Calculated properties

La2NiAlO6 (P4/mmm) / PBEsol (remark: doubtful) / largest spin moment on one atom: 0.279 μB